We ran DFT-LDA on the yttrium niobium oxide YNbO4 (P-4m2, tetragonal) (external pressure of 3 GPa) (remark: doubtful) and found that its average nearest-neighbour interatomic distance is 2.065 Å and its min. O–1NN distance is 1.992 Å.
We ran r2SCAN meta-GGA on the zinc cobalt phosphide ZnCo6P4 (P-6m2, hexagonal) (using the MgCo6P4 cell parameters) and found that its average nearest-neighbour interatomic distance is 2.242 Å and its mean distance between the zinc site and the 12 closest atoms is 2.725 Å.
When CoCu intermetallic (P-6m2, hexagonal) ((10-10) plane strained biaxially by +1.6%, remaining dimensions unchanged) is calculated with DFT (PBE), the average nearest-neighbour interatomic distance is 2.504 Å, the min. Cu–1NN distance is 2.504 Å and the distance from copper to the furthest atom in its first coordination sphere is 2.612 Å.
We ran DFT (PBE) on a sheet of Zn2NBr (on the lattice of Zn2NCl) and found that its average nearest-neighbour interatomic distance is 2.096 Å, its vertical distance between the top and bottom atoms is 3.713 Å and its mean distance between the bromine site and the 3 closest atoms is 2.555 Å.
We ran DFT (PBEsol) on a two-dimensional crystal of vanadium sulfide VS2 (using the NbS2 cell parameters) and found that its average nearest-neighbour interatomic distance is 2.387 Å, its vertical distance between the top and bottom atoms is 2.872 Å and its mean distance between the vanadium site and the 6 closest atoms is 2.387 Å.
When Si3As4 (P-43m, cubic) (using the Ge3As4 cell parameters) is calculated with DFT-LDA, the average nearest-neighbour interatomic distance is 2.425 Å and the mean distance between the silicon site and the 4 closest atoms is 2.425 Å.
When PtPd3Ge2Si2 (Pm) (+6.75% shear strain between [010] and [001]) is calculated with r2SCAN meta-GGA, the average nearest-neighbour interatomic distance is 2.435 Å, the min. Si–1NN distance is 2.405 Å and the distance from silicon to the furthest atom in its first coordination sphere is 3.038 Å.
We ran r2SCAN meta-GGA on the gallium aluminum arsenide GaAl2As3 (P3m1, trigonal) ((11-20) plane strained biaxially by +2%, remaining dimensions unchanged) and found that its average nearest-neighbour interatomic distance is 2.481 Å, its min. Ga–1NN distance is 2.483 Å and its distance from gallium to the furthest atom in its first coordination sphere is 2.503 Å.
When a two-dimensional crystal of PtTiS3Se is calculated with DFT (PBE), the average nearest-neighbour interatomic distance is 2.391 Å, the vertical distance between the top and bottom atoms is 3.087 Å, the lattice constant a is 3.519 Å, the length of lattice vector b is 5.884 Å and the mean distance between the titanium site and the 6 closest atoms is 2.475 Å.
When Co2Rh2Ru2TiTa (Pmmm, orthorhombic) ((001) plane strained biaxially by +2.4%, remaining dimensions unchanged) is calculated with DFT (PBEsol), the average nearest-neighbour interatomic distance is 2.662 Å, the min. Ta–1NN distance is 2.686 Å and the distance from tantalum to the furthest atom in its first coordination sphere is 2.711 Å.
When TaW4GeSi9 (I4mm) (+1% biaxial strain in the (001) plane, other dimensions held) is calculated with DFT (PBE), the average nearest-neighbour interatomic distance is 2.630 Å, the min. Ta–1NN distance is 2.689 Å and the distance from tantalum to the furthest atom in its first coordination sphere is 2.705 Å.
We ran rev-vdW-DF2 on ordered W0.25Mo0.75Te2 (Imm2, orthorhombic) ([100] axis strained by -2.25%, remaining dimensions unchanged) and found that its average nearest-neighbour interatomic distance is 2.721 Å, its min. Mo–1NN distance is 2.719 Å and its distance from molybdenum to the furthest atom in its first coordination sphere is 2.737 Å.
When MnAu (C2/m) (-1.5% biaxial strain in the (100) plane, other dimensions held) is calculated with DFT (PBEsol), the average nearest-neighbour interatomic distance is 2.716 Å, the min. Au–1NN distance is 2.716 Å and the distance from gold to the furthest atom in its first coordination sphere is 2.889 Å.
When a two-dimensional crystal of GeSb2Te4 (in-plane strain: +0.75%, biaxial) is calculated with DFT (PBEsol), the average nearest-neighbour interatomic distance is 2.958 Å, the vertical distance between the top and bottom atoms is 10.87 Å, the min. Ge–1NN distance is 2.809 Å and the distance from germanium to the furthest atom in its first coordination sphere is 2.809 Å.
We ran DFT (PBE) on the vanadium nitride VN (P63/mmc, hexagonal) ((0001) plane strained biaxially by +1.5%, remaining dimensions unchanged) and found that its average nearest-neighbour interatomic distance is 2.083 Å, its min. V–1NN distance is 2.079 Å and its distance from vanadium to the furthest atom in its first coordination sphere is 2.093 Å.
When HfSiC2 (P63mc, hexagonal) ((10-10) plane strained biaxially by +1.5%, remaining dimensions unchanged) is calculated with DFT (PBEsol), the average nearest-neighbour interatomic distance is 1.960 Å, the min. Hf–1NN distance is 2.090 Å and the distance from hafnium to the furthest atom in its first coordination sphere is 2.250 Å.
We ran DFT (PBE) on CrGa4 intermetallic (C2/m, monoclinic) ((001) plane strained biaxially by +2%, remaining dimensions unchanged) and found that its average nearest-neighbour interatomic distance is 2.741 Å, its min. Cr–1NN distance is 2.817 Å and its distance from chromium to the furthest atom in its first coordination sphere is 2.967 Å.
When a two-dimensional crystal of MoSeTe is calculated with DFT (PBEsol), the average nearest-neighbour interatomic distance is 2.586 Å, the vertical distance between the top and bottom atoms is 3.473 Å, the lattice constant a is 3.380 Å and the mean distance between the molybdenum site and the 6 closest atoms is 2.614 Å.
We ran DFT (PBE) on the titanium molybdenum nitride TiMoN2 (P63/mmc, hexagonal) ((0001) plane strained biaxially by -3%, remaining dimensions unchanged) and found that its average nearest-neighbour interatomic distance is 2.115 Å, its min. N–1NN distance is 2.103 Å and its distance from nitrogen to the furthest atom in its first coordination sphere is 2.149 Å.
We ran DFT (PBE) on LiF (Fm-3m) (+1% biaxial strain in the (001) plane, other dimensions held) and found that its average nearest-neighbour interatomic distance is 2.030 Å, its min. F–1NN distance is 2.030 Å and its distance from fluorine to the furthest atom in its first coordination sphere is 2.050 Å.
When LiTaO3 (C2/c) (-3% biaxial strain in the (100) plane, other dimensions held) is calculated with DFT (PBE), the average nearest-neighbour interatomic distance is 1.948 Å, the min. Li–1NN distance is 1.929 Å and the distance from lithium to the furthest atom in its first coordination sphere is 2.123 Å.
When spinel Rh2MgO4 ([001] axis strained by -3%, remaining dimensions unchanged) is calculated with DFT (PBEsol), the average nearest-neighbour interatomic distance is 1.990 Å, the min. O–1NN distance is 1.975 Å and the distance from oxygen to the furthest atom in its first coordination sphere is 2.030 Å.
We ran DFT (PBE) on the scandium lead zirconium oxide Sc2PbZrO6 (Pmn21, orthorhombic) ([100] axis strained by +4.5%, remaining dimensions unchanged) and found that its average nearest-neighbour interatomic distance is 2.142 Å, its min. O–1NN distance is 2.053 Å and its distance from oxygen to the furthest atom in its first coordination sphere is 2.390 Å.
We ran DFT (PBEsol) on AuCu3Sn4 intermetallic (P-6m2, hexagonal) ([1-100]–[0001] shear strain: +5.4%) and found that its average nearest-neighbour interatomic distance is 2.580 Å, its min. Au–1NN distance is 2.649 Å and its distance from gold to the furthest atom in its first coordination sphere is 2.882 Å.
When SnRu2SeS2 (Pc, monoclinic) ([010] axis strained by +3%, remaining dimensions unchanged) is calculated with DFT (PBEsol), the average nearest-neighbour interatomic distance is 2.373 Å, the min. S–1NN distance is 2.266 Å and the distance from sulfur to the furthest atom in its first coordination sphere is 2.574 Å.
When Si2GeO6 (C222, orthorhombic) ((001) plane strained biaxially by +3%, remaining dimensions unchanged) is calculated with DFT (PBE), the average nearest-neighbour interatomic distance is 1.660 Å, the min. Si–1NN distance is 1.646 Å and the distance from silicon to the furthest atom in its first coordination sphere is 1.647 Å.
When ordered MgSe0.25Te0.75 (P3m1, trigonal) ((0001) plane strained biaxially by +1.5%, remaining dimensions unchanged) is calculated with DFT (PBE), the average nearest-neighbour interatomic distance is 2.754 Å, the min. Se–1NN distance is 2.604 Å and the distance from selenium to the furthest atom in its first coordination sphere is 2.728 Å.
When Sr3MgPtO6 (R-3c) (-2.4% uniaxial strain along [1-100], other dimensions held) is calculated with DFT (PBE), the average nearest-neighbour interatomic distance is 2.170 Å, the min. Sr–1NN distance is 2.457 Å and the distance from strontium to the furthest atom in its first coordination sphere is 2.737 Å.
When MnTa2O6 (P42/mnm) (on the lattice of MgTa2O6) is calculated with DFT (PBEsol), the average nearest-neighbour interatomic distance is 1.990 Å and the mean distance between the manganese site and the 6 closest atoms is 2.107 Å.
We ran DFT (PBEsol) on a two-dimensional crystal of ReMoS2Te2 (ε = +2.4% along the shortest lattice translation, zero transverse strain) and found that its average nearest-neighbour interatomic distance is 2.485 Å, its vertical distance between the top and bottom atoms is 3.549 Å, its min. Mo–1NN distance is 2.401 Å and its distance from molybdenum to the furthest atom in its first coordination sphere is 2.467 Å.
When the cobalt zinc oxide CoZnO2 (P3m1, trigonal) ((0001) plane strained biaxially by +1.5%, remaining dimensions unchanged) is calculated with DFT (PBE) (remark: not the ground state), the average nearest-neighbour interatomic distance is 2.002 Å, the min. O–1NN distance is 1.998 Å and the distance from oxygen to the furthest atom in its first coordination sphere is 2.024 Å.
When Ga4SbAs3 (P-43m) (on the lattice of In4SbAs3) is calculated with DFT (PBE), the average nearest-neighbour interatomic distance is 2.710 Å and the mean distance between the gallium site and the 4 closest atoms is 2.722 Å.